crystal, space group, functional, total magnetic moment per atom [μ_B/atom]
monoclinic cadmium titanate (CdTiO3), P21/c, r2SCAN, 0.00
K6AsI3, P-3m1, PBE, 0.00